Task: estimate the r2SCAN+D3(BJ) result for the (100) surface of SrMgAgSn2 (I-4m2) (9.2 Å film).
Answer: work function 3.6 eV

Q: What does HSE give for the (100) surface of Ir4CuGa3 (I4/mmm) (6.4 Å film)?
A: The work function is 4.9 eV.

Task: estimate the HSE result for the (100) facet of tetragonal Al2ZrSi (I4/mmm, tetragonal) (t_film = 5.7 Å) (remark: doubtful).
Answer: work function 4.5 eV

Task: estimate the HSEsol result for the (010) facet of monoclinic Hf3Fe2Si4 (C2/m, monoclinic) (t_film = 5.8 Å).
Answer: work function 4.4 eV

Q: What does HSE give for the (110) facet of monoclinic Zr5NO2 (C2/c, monoclinic) (t_film = 9.8 Å)?
A: The work function is 3.1 eV.

Task: estimate the r2SCAN+rVV10 result for the (10-10) facet of hexagonal Ga3NiY3Si2 (P-62m, hexagonal) (t_film = 17.6 Å).
Answer: work function 3.1 eV

Task: estimate the N12 result for the (11-20) facet of rhombohedral AgTi3Te6 (R-3, rhombohedral) (t_film = 13.1 Å).
Answer: work function 4.7 eV

Q: What does rev-vdW-DF2 give for a two-dimensional structure of monoclinic MnRhSe4 (P2/m, monoclinic) (layer count 2) (remark: doubtful: this method may have relaxed the cell to another structure than the given one)?
A: The work function is 5.4 eV.

Task: estimate the r²SCAN result for the (001) surface of Y2NiAl4Si2 (I4/mmm) (9.5 Å film).
Answer: work function 2.6 eV

Q: What does r²SCAN give for the (110) surface of V4Mo5 (C2/m) (3.7 Å film)?
A: The work function is 4.2 eV.

Task: estimate the vdW-DF-C09 result for the (100) facet of tetragonal RuNiCaGe2 (I-4m2, tetragonal) (t_film = 6.0 Å).
Answer: work function 3.9 eV

Task: estimate the GGA-PBEsol result for the (10-10) facet of trigonal AuPt2Ba6 (P-31m, trigonal) (t_film = 6.8 Å).
Answer: work function 2.4 eV

Q: What does mBEEF give for the (100) facet of tetragonal AlNiCo2 (I-4m2, tetragonal) (t_film = 5.4 Å)?
A: The work function is 4.6 eV.

Task: estimate the LDA result for the (111) surface of Fe3As (Pm-3m) (6.2 Å film).
Answer: work function 4.9 eV

Task: estimate the AM05 result for the (110) facet of cubic InTi3 (Fm-3m, cubic) (t_film = 6.9 Å) (remark: doubtful: the cell's symmetry or starting geometry may have kept it from a lower structure).
Answer: work function 3.7 eV

Q: What does HSE give for the (10-11) facet of ω-Ti (t_film = 20.5 Å)?
A: The work function is 4.0 eV.
As measured, Ti (P63/mmc) has a work function of 4.1 eV (approximate value, photoelectric threshold).

Q: What does r²SCAN give for the (100) facet of orthorhombic Ga2Co3Ge2 (Immm, orthorhombic) (t_film = 5.8 Å)?
A: The work function is 4.9 eV.

Task: estimate the MS-B86bl result for the (110) facet of tetragonal Pd2Cr3 (I4/mmm, tetragonal) (t_film = 3.9 Å) (remark: doubtful: the cells may be in different spin or electronic states, so their differences needn't come from the stated change).
Answer: work function 4.7 eV

Task: estimate the GGA-PBEsol result for the (11-20) surface of IrCu3 (R-3m) (3.9 Å film).
Answer: work function 4.6 eV

Task: estimate the r2SCAN+SOC result for the (10-10) facet of rhombohedral CuAu2Sr (R-3m, rhombohedral) (t_film = 7.7 Å).
Answer: work function 3.5 eV

Q: What does r2SCAN+rVV10 give for the (100) facet of monoclinic Ni2Pt2W (C2/m, monoclinic) (t_film = 9.0 Å)?
A: The work function is 5.1 eV.

Q: What does HISS give for the (110) facet of cubic FeVTa2 (Fm-3m, cubic) (t_film = 4.3 Å) (remark: doubtful)?
A: The work function is 4.6 eV.

Q: What does EV93 give for the (110) surface of Pt3Ni (Pmmm) (6.6 Å film)?
A: The work function is 4.8 eV.

Task: estimate the HSE result for the (100) facet of orthorhombic NbTaHf2O8 (Cmm2, orthorhombic) (t_film = 10.2 Å) (remark: doubtful: a label or description may not fit the structure that was computed).
Answer: work function 3.9 eV

Q: What does r2SCAN+SOC give for the (100) facet of orthorhombic Ru5Nb2Ta (Pbam, orthorhombic) (t_film = 5.4 Å)?
A: The work function is 4.2 eV.

Task: estimate the GGA-PBEsol result for the (110) facet of monoclinic Nb2TiC2 (C2/c, monoclinic) (t_film = 4.4 Å).
Answer: work function 3.3 eV

Task: estimate the HISS result for the (11-20) facet of rhombohedral GaCuSr2 (R3m, rhombohedral) (t_film = 6.5 Å).
Answer: work function 2.8 eV

Q: What does GGA-PBEsol give for the (110) facet of tetragonal GaV4Ge (P4/mmm, tetragonal) (t_film = 8.9 Å)?
A: The work function is 4.7 eV.

Task: estimate the BEEF-vdW result for a (010) film of Mg2Zn3Al2 (about 10 Å thick (on the ordered crystal's own axes), with Cd for the outermost Mg).
Answer: work function 4.5 eV

Q: What does LDA give for the (100) facet of tetragonal RhIr2Cr (I4/mmm, tetragonal) (t_film = 3.8 Å)?
A: The work function is 5.0 eV.

Q: What does HSE06+D3(BJ) give for a two-dimensional structure of monoclinic SnTiSe2Te2 (P2/m, monoclinic) (layer number N = 1) (remark: doubtful)?
A: The work function is 5.5 eV.

Task: estimate the LDA result for a (11-20)-oriented film of TlK (thickness ~11 Å, Hg replacing the outermost Tl atoms) (remark: doubtful: the cells may differ in a second way, such as a distortion that only some of them made, so their differences needn't come from the stated change).
Answer: work function 2.0 eV